Calculated properties

We ran r2SCAN+D3(BJ)-ATM on the (010) surface of Sc2BiSbO8 (Cmmm) (3.5 Å film) and found that its ionization energy is 6.77 eV.

When Ag4 As3 Ba2 Bi1 (P-4m2, no. 115) is calculated with PBEsol (remark: doubtful), the density of states within about 0.4 eV of the Fermi level is 0.274 states/eV per atom.

When the (11-20) surface of AgInSeTe (R3m) (8.9 Å film) is calculated with PBEsol, the electron affinity is 4.78 eV.

When Sn replacing W in As2 W1 (C2/m, no. 12) (dopant: Sn, 25%) is calculated with r2SCAN, the lattice constant a is 9.372 Å, the lattice constant b is 3.691 Å, the lattice constant c is 7.640 Å, the mean distance from the doped site to its 11 nearest neighbours is 3.039 Å and the change in volume per atom is 9.153 %.

When Ag12 Au2 In5 (C2/m, no. 12) is calculated with PET-OMat-S (machine-learned potential) (remark: without LO-TO splitting), the top optical phonon is 157 cm-1.

When Ge3 Ni1 Sr1 (I4mm, no. 107) is calculated with r2SCAN+rVV10, the energy of formation is -0.49 eV/atom.

When Al5 Nb1 Ti2 (I4/mmm, no. 139) is calculated with PET-OMat-S (machine-learned potential), the shear modulus (Hill average) is 70.53 GPa, the Young's modulus (Hill average) is 176.5 GPa, the elastic constant C11 is 176.8 GPa, the elastic constant C12 is 80.41 GPa, the elastic constant C13 is 92.74 GPa and the elastic constant C33 is 180.2 GPa.

When MoSi2-type OsAl2(101) (8.9 Å thick) is calculated with HSE12, the computed band gap is 0.00 eV.

We ran LDA on chalcopyrite CuBSe2(110) (I-42d, no. 122) (5.6 Å thick) (remark: doubtful: it includes the strain energy of another functional's geometry) and found that its surface energy is 0.52 J/m2.

We ran r2SCAN-L on F6 Hg1 K2 Li1 (Fm-3m, no. 225) and found that its density of states within about 0.4 eV of the Fermi level is 0.454 states/eV per atom.

When a neutral vacant Mo site in Mo2 Nb1 Pt1 (P42/mmc, no. 131) (32-site supercell, all Δμ = 0 relative to the elemental phases) is calculated with PBEsol, the defect formation energy is 2.53 eV.

When Sn substituting for Mg in CaMg4Pd2 (P42/mnm) (1 in 16) is calculated with HSE12s, the density of states within about 0.4 eV of the Fermi level is 0.350 states/eV per atom.